Computed values

zirconium disilicide (ZrSi₂) (No. 63) (C49 phase (c < a < b setting), uniaxial tension along [100], lateral stresses relaxed) was studied in r2SCAN meta-GGA (remark: past the first instability in r2SCAN), where its transverse strain (perpendicular to the load and to [010], at 10% tensile strain) equals -2.2 %, its transverse strain (perpendicular to the load and to [010], at 12.5% tensile strain) equals -2.8 %, its transverse strain (perpendicular to the load and to [010], at 15% tensile strain) equals -3.3 %, its transverse strain (perpendicular to the load and to [010], at 17.5% tensile strain) equals -3.9 %, its transverse strain (perpendicular to the load and to [010], at 20% tensile strain) equals -4.4 % and its transverse strain (perpendicular to the load and to [010], at 22.5% tensile strain) equals -4.6 %. cadmium sulfide (CdS) (No. 216) (under uniaxial tension along [100], all other stress components relaxed) was studied in r2SCAN meta-GGA (remark: past the first instability in r2SCAN), where its transverse strain (along [010], at 40% tensile strain) equals -11.5 %, its transverse strain (along [010], at 42.5% tensile strain) equals -11.8 %, its transverse strain (along [010], at 45% tensile strain) equals -12.1 %, its transverse strain (along [010], at 47.5% tensile strain) equals -12.4 %, its transverse strain (along [010], at 50% tensile strain) equals -12.9 % and its transverse strain (along [010], at 52.5% tensile strain) equals -13.6 %.